First-principles data

According to PBEsol, Cs$_6$GaBAs$_4$ (space group C2, monoclinic) has a transverse acoustic velocity v$_T$ in polycrystalline form of 0.988 km/s and a Debye temperature from elastic constants of 96.47 K.

At the rigid-ion Morse (force field) level, Sr$_8$Si$_3$GeO$_{16}$ (space group P1, triclinic) shows a transverse acoustic velocity v$_T$ in polycrystalline form of 2.803 km/s and a Debye temperature from elastic constants of 378.6 K.

According to r2SCAN, MgPt$_4$Ni$_2$Pd$_2$ (space group Imm2, orthorhombic) (remark: doubtful) has a transverse acoustic velocity v$_T$ in polycrystalline form of 2.299 km/s and a Debye temperature from elastic constants of 315.6 K.

At the r2SCAN level, NaZnCdInS$_4$ (space group Cm, monoclinic) shows a transverse acoustic velocity v$_T$ in polycrystalline form of 1.929 km/s and a Debye temperature from elastic constants of 223.8 K.

At the Stillinger-Weber (force field) level, Cd$_4$ZnHgTe$_6$ (space group P1, triclinic) shows a transverse acoustic velocity v$_T$ in polycrystalline form of 1.758 km/s and a Debye temperature from elastic constants of 182.7 K.

At the Stillinger-Weber (force field) level, CdHgZn$_6$Te$_7$Se (space group Cm, monoclinic) shows a transverse acoustic velocity v$_T$ in polycrystalline form of 1.838 km/s and a Debye temperature from elastic constants of 200.1 K.

According to PET-OMat-S (machine-learned potential), Ta$_2$Nb$_2$C$_5$ (space group Cm, monoclinic) has a transverse acoustic velocity v$_T$ in polycrystalline form of 4.113 km/s and a Debye temperature from elastic constants of 589.6 K.

At the PET-OMAD-S (machine-learned potential) level, Cs$_4$PdPtTe$_4$ (space group C2/m, monoclinic) shows a transverse acoustic velocity v$_T$ in polycrystalline form of 1.112 km/s and a Debye temperature from elastic constants of 111.6 K.

According to MACE-MPA-0 (machine-learned potential), orthorhombic Pb₂Sn₈SeSTe₈ (space group #65) has a transverse acoustic velocity v$_T$ in polycrystalline form of 1.734 km/s and a Debye temperature from elastic constants of 181.3 K.

According to MACE-MPA-0 (machine-learned potential), Zr$_4$CoNiPt$_2$ (space group Pm, monoclinic) has a transverse acoustic velocity v$_T$ in polycrystalline form of 1.991 km/s and a Debye temperature from elastic constants of 254.4 K.

At the PBEsol level, TaNbPt$_4$Al$_{10}$ (space group Cmmm, orthorhombic) shows a transverse acoustic velocity v$_T$ in polycrystalline form of 2.680 km/s and a Debye temperature from elastic constants of 360.8 K.

At the PET-OMat-S (machine-learned potential) level, Y$_4$CoNi$_2$Ga (space group Pmm2, orthorhombic) shows a transverse acoustic velocity v$_T$ in polycrystalline form of 1.889 km/s and a Debye temperature from elastic constants of 229.7 K.